BaPb2Sc4O9 (space group #166) was studied in DFT-LDA (remark: doubtful: it includes the strain energy of another functional's geometry), where its Ba3Sc4O9–Pb3Sc4O9 mixing energy (R-3m endmembers as reference) equals -29.22 meV per atom.